{"formula": "amorphous SiO2 surface with 4.1 fluorine atoms per square nanometer", "case": "etch step (*O)2SiF2 + FNO(g) → (*O)SiF3 + *ONO (FNO breaking the Si-O back bond; once the site has reacted with 1 HF), Si site, starting coordination 2 F (1.56, 1.57 Å) + 2 O (1.60, 1.60 Å), rupture of the 1.60 Å bond, lateral cell area 1.45 nm²", "xc": "HSE06-D3(BJ)//r2SCAN+rVV10 with a CCSD(T) cluster correction", "remark": "r2SCAN+rVV10 missed its lab check on barriers; a lower path may exist; one patch of a glass that a learned potential made; one site of one small amorphous model; the surface is metastable, as it has a lower form", "E_act (adsorbed reactants → TS) [eV]": 0.38, "ΔETS vs. isolated reactants [eV]": 0.09, "Ea,rev [eV]": 0.26, "overall barrier height (largest energy of any state relative to any preceding state) [eV]": 0.38}
{"formula": "hydroxylated m-HfO2(-111) (2.3 terminal OH nm⁻², 2.3 bridging OH nm⁻²)", "case": "reaction O-H* + SiH2Me2 → O-SiHMe2* + H2 (first ligand exchange), in-plane supercell area of 1.31 nm²", "xc": "r2SCAN+rVV10", "remark": "this method missed its lab check on barriers; a higher saddle may lie on the way; other bonds change too", "E_act (adsorbed reactants → TS) [eV]": 0.79, "ΔETS (vs. separated reactants) [eV]": 0.04, "reverse activation barrier Ea,r with respect to the adsorbed products [eV]": 0.84, "overall kinetic barrier (largest E_later − E_earlier over all pairs of states, counting desorption) [eV]": 0.79}
{"formula": "bare (100) facet of MgO", "case": "ligand transfer O* + WOF4 → O-WOF3* + F*, which hands F to a top Mg atom (originally bonded to 5 O), surface area of 1.41 nm² per cell", "xc": "HSE06-D3(BJ)//r2SCAN+rVV10", "remark": "not checked against measurements; a higher saddle may lie on the way; the saddle may be that of another motion", "E(TS) − E(adsorbed state) [eV]": 2.49, "ΔETS (relative to the separated reactants) [eV]": -0.51, "reverse reaction barrier [eV]": 0.05}
{"formula": "(110) surface of silicon with every outermost atom terminated by a single hydrogen atom", "case": "etch step (*Si)(*SiH)2Si(OCH3) + HCl(g) → (*Si)(*SiH)SiCl(OCH3) + *SiH2 (HCl breaking the Si-Si chain bond), simulation cell of 1.25 nm²", "xc": "r2SCAN+rVV10", "remark": "this method missed its lab check on barriers", "E_act (adsorbed reactants → TS) [eV]": 1.56, "ΔETS vs. isolated reactants [eV]": 1.32, "Ea,rev [eV]": 1.07, "overall barrier height (largest energy of any state relative to any preceding state) [eV]": 1.56}